Compound  Symmetry  Method  Formation energy per atom [eV per atom]
monoclinic Sr$_2$CdO$_2$Br$_2$  C2/m  r2SCAN-L  -2.3